DFT results

CH3OH(a) → CH3O(a) + H(a) on Ru(0001) precovered with 1.3 1,5-COD/nm², 1.59 nm² cell, cod: 1,5-cyclooctadiene
functional: harmonic transition-state theory on rev-vdW-DF2
remark: this method missed its lab check on clean surfaces' barriers; any barrier to entering the layer is left out
log10 of the reaction probability per collision from the gas (300 °C, if the layer doesn't block it): -1.6

the reaction MoO2(acac)2* → MoO(acac)2* + O* on Mo(321) precovered with 5.4 CH3 per nm², 1.67 nm² cell, acac: acetylacetonate
functional: harmonic transition-state theory on r2SCAN+rVV10//rev-vdW-DF2
remark: the same calculation in rev-vdW-DF2 missed its lab check on clean surfaces' barriers; the barrier may be far too high, as the path may not begin at the reactant's lowest pose; the layer rearranges into a higher form than its reference, and a lower one may exist; the search may have missed a lower arrangement of the layer; may be too fast, as any rise to the separated fragments isn't counted
log10 of the reaction probability per collision from the gas (300 °C, if the layer doesn't block it): 0.0

H2O(ad) → OH(ad) + H(ad) on EtCp/Rh(211) (EtCp precoverage 1.7 × 10¹⁴ cm⁻²), lateral cell area: 1.78 nm²
functional: harmonic transition-state theory on optB88-vdW//rev-vdW-DF2
remark: the same calculation in rev-vdW-DF2 missed its lab check on clean surfaces' barriers; any barrier to entering the layer is left out
log10 of the reaction probability per collision from the gas (300 °C, if the layer doesn't block it): -2.7

splitting of surface-bound SiHCl3 into surface-bound SiCl3 and H on the Ni/Si-terminated (111) face of NiSi already carrying 1.7 CH2CHCH2 adsorbates per square nanometer, lateral cell area: 1.16 nm²
functional: harmonic transition-state theory on r2SCAN+rVV10//rev-vdW-DF2
remark: the same calculation in rev-vdW-DF2 missed its lab check on clean surfaces' barriers; any barrier to entering the layer is left out; may be too fast, as any rise to the separated fragments isn't counted
log10 of the reaction probability per collision from the gas (300 °C, if the layer doesn't block it): -1.3

the reaction Ir(hfac)(CO)2* → Ir(CO)2* + hfac* on Ir(111) precovered with 5.6 NH per nm², 1.61 nm² cell, hfac: hexafluoroacetylacetonate
functional: harmonic transition-state theory on r2SCAN+rVV10//rev-vdW-DF2
remark: the same calculation in rev-vdW-DF2 missed its lab check on clean surfaces' barriers; the layer has a lower arrangement that the search missed; the barrier may be too high, as the path starts above the reactants' lowest state; counts from the reactant's rearranged layer; the top may be too high, as its layer is in a higher form than the reactant's; the search may have missed a lower arrangement of the layer; may be too fast, as any rise to the separated fragments isn't counted
log10 of the reaction probability per collision from the gas (300 °C, if the layer doesn't block it): 0.0